Calculated properties

compound; system; functional; remark; result
Si0.5Ge0.5(100)-(2×1), with one H on each dimer atom; reaction Si-H* + Ru(dmbd)(CO)3 → Si-Ru(CO)3(dmbd·H)* (Ru(dmbd)(CO)3 = tricarbonyl(2,3-dimethylbutadiene)ruthenium), 1.22 nm² cell, gas at 10 Pa; transition-state theory on rev-vdW-DF2//r²SCAN+rVV10; "this method missed its lab check on sticking probabilities; one random arrangement of the alloy; the product can fall back, so it assumes a further step that takes 1 s; the saddle may be that of another motion; with estimated vibrations"; "log10(r_net / s⁻¹) per site at 150 °C, competing reactions neglected -13.0; log10(r_net / s⁻¹) per site at 250 °C, competing reactions neglected -13.0; log10(r_net / s⁻¹) per site at 350 °C, competing reactions neglected -13.1; log10(r_net / s⁻¹) per site at 450 °C, competing reactions neglected -13.2"
pristine W(110); "reaction [C6H5N]H* + Mo(NMe2)4 → [C6H5N]Mo(NMe2)3* + HNMe2 (Mo(NMe2)4 = tetrakis(dimethylamido)molybdenum) at a full inhibitor layer of aniline (bound by aniline → C6H6N* + ½ H2; 2.7 per nm²), surface cell area 1.48 nm²"; rev-vdW-DF2//r²SCAN+rVV10; not checked against measurements; "saddle-point energy relative to the isolated reactants 0.75 eV; Ea from the adsorbed state 1.46 eV; adsorbed-product state energy with respect to the isolated reactants -0.75 eV; overall reaction energy, separated reactants to separated products -0.38 eV"
a-Si3N4 with 4.3 NH2/nm² and 4.3 NH/nm²; "reaction [C9H21NO3Si]H* + Ru(EtCp)2 → [C9H21NO3Si]Ru(EtCp)* + EtCpH (Ru(EtCp)2 = bis(ethylcyclopentadienyl)ruthenium) at a full inhibitor layer of (3-aminopropyl)triethoxysilane (bound by APTES → SiC9H22NO3* + H*; 1.7 per nm²), surface cell area 1.16 nm²"; r²SCAN+rVV10; "not checked against measurements; a spectator ligand has slipped on or left its metal; its edge-sharing tetrahedra may be unusually reactive; one patch of a glass that a learned potential made; the reference layer relaxed to a lower form; the slab has a lower form"; adsorbed-product state energy with respect to the isolated reactants 2.55 eV
pristine Cu(111); "reaction HfCp(NMe2)3 → C11H22HfN3* + H* (by C-H scission; HfCp(NMe2)3 = (cyclopentadienyl)tris(dimethylamido)hafnium) at a full inhibitor layer of butyltrihydroxysilane (bound by Si(nBu)(OH)3 → SiC4H11O3* + ½ H2; 5.4 per nm²), less one molecule per cell,, surface cell area 1.48 nm²"; optB88-vdW//r²SCAN+rVV10; "not checked against measurements; a surface atom is drawn up, over an unknown barrier; from a constrained structure, not a true saddle; the inhibitors move aside, over an unknown barrier; the reference layer relaxed to a lower form"; "saddle-point energy relative to the isolated reactants 2.62 eV; Ea from the adsorbed state 3.40 eV; transition-state energy difference between the inhibited and uninhibited surfaces (inhibited − uninhibited, each at its best site) 3.15 eV"
Cu2O(100) with 5.6 bridging OH per nm² (a model of copper's native oxide), carrying the product of O-H* + Mo(NtBu)2(NMe2)2 → O-Mo(NtBu)2(NMe2)* + HNMe2; reaction Mo(NtBu)2(NMe2)* + H2 → MoH(NtBu)2* + HNMe2, surface cell area 1.43 nm², p = 10 Pa; transition-state theory on optB88-vdW//r²SCAN+rVV10; not checked against measurements; "Ea,des of the gaseous product at 250 °C (Arrhenius) 0.83 eV; log10 of the desorption rate constant of the gaseous product in s⁻¹ at 250 °C 9.6"
Si(110), with one H on each top Si atom; HfCl4 adsorbed, 1.25 nm² cell; r²SCAN+rVV10; -; nearest-neighbor distance from the molecule's Hf to surface H 3.06 angstrom
amorphous WO3 with 4.1 OH per nm² (a model of tungsten's native oxide); "reaction Mo(cht)(CO)3 → C10H7MoO3* + H* (by C-H scission; Mo(cht)(CO)3 = tricarbonyl(cycloheptatriene)molybdenum), 1.46 nm² cell"; optB88-vdW//r²SCAN+rVV10; "not checked against measurements; one patch of a glass that a learned potential made"; adsorbed-product state energy with respect to the isolated reactants 0.18 eV
amorphous TiO2 with 4.1 OH per nm², carrying the product of O-H* + MoO2Br2 → O-MoO2Br* + HBr; reaction MoO2Br* + H2 → MoHOBr(OH)*, surface cell area 1.46 nm², p = 10 Pa; transition-state theory on optB88-vdW//r²SCAN+rVV10; "not checked against measurements; one patch of a glass that a learned potential made; the precursor's own reaction is doubtful; the product can fall back, so it assumes a further step that takes 1 s; with estimated vibrations"; "log10(r_net / s⁻¹) per site at 150 °C, competing reactions neglected -16.8; log10(r_net / s⁻¹) per site at 250 °C, competing reactions neglected -14.1; log10(r_net / s⁻¹) per site at 350 °C, competing reactions neglected -13.8; log10(r_net / s⁻¹) per site at 450 °C, competing reactions neglected -13.6"
pristine Mo(110); "reaction Ru(tmm)(CO)3 → Ru(tmm)(CO)2* + CO* (Ru(tmm)(CO)3 = tricarbonyl(trimethylenemethane)ruthenium) at a full inhibitor layer of acetic acid (bound by AcOH → C2H3O* + O* + ½ H2; 3.9 per nm²), less one molecule per cell,, surface cell area 1.54 nm², p = 10 Pa"; transition-state theory on optB88-vdW//r²SCAN+rVV10; "not checked against measurements; from a constrained structure, not a true saddle; the inhibitors move aside, over an unknown barrier; the top is only an upper limit; the top may be a constrained point on the way into the layer; with estimated vibrations"; "log10(r_net / s⁻¹) per site at 150 °C, competing reactions neglected -11.8; log10(r_net / s⁻¹) per site at 250 °C, competing reactions neglected -10.1; log10(r_net / s⁻¹) per site at 350 °C, competing reactions neglected -8.9"
disordered RuO2 layer on Ru(0001), with 3.8 OH per nm² (a model of ruthenium's native oxide); reaction HfCp(OMe)3 → Hf(C5H5)(OMe)2* + OMe* (HfCp(OMe)3 = (cyclopentadienyl)trimethoxohafnium), 1.57 nm² cell; RPBE//r²SCAN+rVV10; "r2SCAN+rVV10 missed its lab check on barriers; its electronic state is in doubt; one patch of a glass that a learned potential made; the saddle may be that of another motion"; saddle-point energy relative to the isolated reactants 2.10 eV
hydroxylated monoclinic ZrO2(-111), with 4.5 bridging OH per nm², carrying the product of O-H* + Ru(EtCp)(NC4H4) → O-Ru(EtCp)* + pyrrole; reaction Ru(EtCp)* + H2 → RuH(EtCp)* + H* (with that H on an atom that held the fragment), surface cell area 1.33 nm²; HSE06-D3(BJ)//r²SCAN+rVV10; "not checked against measurements; the precursor's own reaction is doubtful"; adsorbed-product state energy with respect to the isolated reactants -1.07 eV
amorphous Al2O3 with 7.2 OH/nm²; "reaction WOCl4 → WOCl3* + Cl* at a full inhibitor layer of aniline (bound by aniline + OH* → C6H6N* + H2O; 4.5 per nm²), less one molecule per cell,, surface cell area 1.11 nm²"; optB88-vdW//r²SCAN+rVV10; "not checked against measurements; one patch of a glass that a learned potential made; the slab has a lower form"; adsorbed-product state energy with respect to the isolated reactants 0.94 eV